{"formula": "OH/H-terminated Si(100)-(2×1) (one of each per dimer, all OH on the same side of the dimer row)", "case": "C atom (bonded to 3 H and O; one of 4 alike) of intact adsorbed Hf(OMe)4, coverage 0.85 per nm²", "xc": "HSE06 ΔSCF on r2SCAN+rVV10 geometries", "remark": "its lab check passed, but had no case like this", "C 1s binding energy (referenced to the vacuum level of the adsorbate-free surface, calibrated to one measured line) [eV]": 290.86}
{"formula": "the gas-phase dissociative ionization e⁻ + AsHBr → AsBr + H⁺ + 2 e⁻", "xc": "PBE0-D3(BJ)//ωB97X-D3(BJ)", "remark": "not checked against measurements", "thermochemical threshold at 0 K [eV]": 16.32}
{"formula": "solid W(C5H4tBu)2H2", "case": "molecular crystal, space group P-1, 2 formula units per primitive cell, hypothetical packing copied from the Mo analogue", "xc": "r2SCAN+rVV10//rev-vdW-DF2", "remark": "the same calculation in rev-vdW-DF2 missed its lab check on differences between like compounds", "static-lattice sublimation energy [kJ/mol]": 126.2, "enthalpy of sublimation at 298 K, estimated as the static sublimation energy minus 2RT [kJ/mol]": 121.2}
{"formula": "the reaction CH3C(O)2CHC(CH2)O* + O* → CH3C(O)2CHC(CH)O* + OH* on Ru(10-11)", "xc": "RPBE//rev-vdW-DF2", "remark": "close to its periodic image, so may depend on the cell's size", "activation barrier with respect to the separately adsorbed reactants [eV]": 1.82}
{"formula": "beta-silicon nitride", "case": "V_N-Si_N complex, on the N site with 3 Si neighbours at a mean 1.73 Å and the N site with 3 Si neighbours at a mean 1.74 Å, net spin 0 μB at charge 0 and 1 μB at charge -1, in a metastable form at charge -1", "xc": "DFT-HSE06", "remark": "one charge is never the lowest (negative U)", "mass-weighted atomic displacement between the relaxed 0 and -1 charge states [amu^½ Å]": 1.67, "maximum atomic displacement between charge states 0 and -1 [Å]": 0.18}
{"formula": "surface of dried amorphous SiO2, with exposed Si atoms under strain and 1.4 free OH per square nanometre", "case": "C atom (bonded to 2 H and 2 C; the lower in binding energy of 2 such) of intact adsorbed BuSH, coverage 0.69 per nm²", "xc": "PBEsol ΔSCF on r2SCAN+rVV10 geometries", "remark": "not checked against measurements; one small patch, and a learned potential made the glass; the surface is metastable, as it has a lower form", "core-level C 1s binding-energy shift (relative to C bonded to 2 H and 2 C in gaseous BuSH, 1.52 and 1.53 Å from its heavy neighbours) [eV]": -0.02}
{"formula": "H atom transfer from adsorbed AlH(CH3) to the Al-terminated Al3Ta(110) surface, leaving Al(CH3)*", "xc": "optB88-vdW//rev-vdW-DF2", "remark": "this method puts whole depositions too far uphill", "reaction energy relative to isolated adsorbed species, without coadsorbate interactions [eV]": 0.68}
{"formula": "rock-salt magnesia", "case": "H_i center, charge -1", "xc": "DFT-r2SCAN", "on-site IFC of H (isotropic) [eV/Å²]": 11.0}
{"formula": "wurtzite aluminum nitride", "case": "N_i center, charge +1, spin 1, about Cs symmetry", "xc": "PBEsol on HSE06 geometries", "net unpaired spin on all aluminum atoms combined [electrons]": 0.18, "net unpaired spin on all nitrogen atoms combined [electrons]": 1.82}
{"formula": "AgNbO3 in its perovskite form", "case": "stress-free, space group P21/c, pseudocubic axes a ≤ b ≤ c", "xc": "PBEsol on r2SCAN+rVV10 geometries", "remark": "this method missed its lab check", "high-frequency dielectric constant along a": 7.37, "ε∞ (E ∥ b)": 7.37, "cc component of the high-frequency dielectric tensor ε∞": 7.02}
{"formula": "H2O2 + Sn(OH)3(OIn(OH)2(H2O)) → In(OH)2(OOH)(H2O) + Sn(OH)4 (in water)", "case": "undissociated molecules at 1 mol/L in pure water, no explicit solvent", "xc": "LC-ωPBE-D3(BJ)/SMD//B3LYP-D4", "remark": "checked against only a few measurements", "Gibbs free energy of reaction at 25 °C [kJ/mol]": 15.4}
{"formula": "antipolar orthorhombic Hf0.5Zr0.5O2 (space group Pbca) in which gallium substitutes for 3.12% of the cations and fluorine for 1.56% of the anions", "case": "stress-free, one quasi-random Zr16Hf15GaO63F cell", "xc": "DFT (LDA)", "remark": "not checked against measurements", "smallest pseudocubic lattice constant [Å]": 4.964, "second-longest pseudocubic lattice parameter [Å]": 5.012, "largest of the three pseudocubic cell lengths [Å]": 5.190}
{"formula": "transformation of HF plus Si(OH)3(SnH3) into SiF(OH)3 plus SnH4 under aqueous conditions", "case": "undissociated molecules at 1 mol/L in pure water, no explicit solvent", "xc": "LC-ωPBE-D3(BJ)/SMD//B3LYP-D4", "remark": "checked against only a few measurements; the continuum hydrates HF too weakly", "Gibbs free energy of reaction at 25 °C [kJ/mol]": -133.3}
{"formula": "first transition state in the aqueous cleavage of the Si-O bond of SiF3-OSiH3 (a cluster model of SiO2) by HF with acetic acid", "case": "3 further explicit waters, etchant at 1 mol/L, its parts already together, associative path; at this point: Si-F forms and H transfer", "xc": "B3LYP-D4/C-PCM", "r(Si–O_leaving) [Å]": 1.598, "absolute value of the imaginary frequency [cm-1]": 259, "internuclear distance of the nascent Si–F bond [Å]": 2.267, "attack angle relative to the bond to the leaving group [deg]": 82}
{"formula": "Ti in place of one Si atom 4.5 Å below the Si-terminated hexagonal MoSi2(10-11) surface", "xc": "rev-vdW-DF2", "Ti z-coordinate relative to the top atoms of the clean slab (positive towards vacuum) [Å]": -4.54, "Ti displacement from the ideal lattice site [Å]": 0.08, "distance between Ti and the closest Mo atom [Å]": 2.62, "distance between Ti and the closest Si atom [Å]": 2.62, "Ti Bader charge [e]": 1.11, "largest shift in a host atom's position [Å]": 0.09}
{"formula": "TiN (titanium mononitride)", "sg": "Fm-3m", "case": "[010] step on the (100) surface, unreconstructed, one layer high, from the vicinal (601) surface with terraces 12.6 Å wide, for the Ti atom with 4 neighbours within 2.53 Å", "xc": "DFT-PBEsol", "outward displacement from the bulk position normal to the vicinal surface [Å]": -0.10, "average bond length change relative to bulk [%]": -3.6, "εd − EF (occupied states only) [eV]": -3.26}